Calculations on substitutional indium on the hafnium site adjacent to substitutional indium on the hafnium site in monoclinic HfO2 [P2_1/c, monoclinic] (charge state 0) with r²SCAN (remark: such values missed their lab check) yield an initial-state O 1s core-level binding-energy shift relative to the perfect crystal (single atom 3.1 Å from the defect center, lower value of the 2 inequivalent sites at that distance) of -0.29 eV, an O 1s BE shift vs. defect-free bulk in the initial-state approximation (single atom 3.1 Å from the defect centre, higher-valued of 2 environments at this distance) of 0.20 eV, an initial-state O 1s core-level binding-energy shift relative to the perfect crystal (single atom 3.2 Å from the defect center, lower value of the 2 inequivalent sites at that distance) of 0.07 eV, an O 1s BE shift vs. defect-free bulk in the initial-state approximation (single atom 3.2 Å from the defect centre, higher-valued of 2 environments at this distance) of 2.56 eV, an initial-state chemical shift of the oxygen 1s binding energy for one atom 3.8 Å from the centre of the defect, referenced to the perfect lattice of -0.01 eV and an initial-state chemical shift of the oxygen 1s binding energy for one atom 3.9 Å from the centre of the defect, referenced to the perfect lattice of 0.04 eV.
Calculations on the etch step (*O)3SiF + HCl(g) → (*O)2SiClF + *OH (HCl breaking the Si-O back bond; once the site has reacted with 1 HF) on clean α-quartz SiO2(0001) with siloxane-bridge termination (simulation cell of 1.44 nm²) with r²SCAN+rVV10 yield a zero-point energy correction to the barrier relative to the adsorbed reactant of 0.01 eV, a zero-point vibrational energy (ZPVE) contribution to the transition state energy relative to isolated reactants of 0.04 eV, a ΔZPE for reactant adsorption of 0.03 eV and a zero-point term in the energy of reaction, referenced to the separated reactants of 0.11 eV.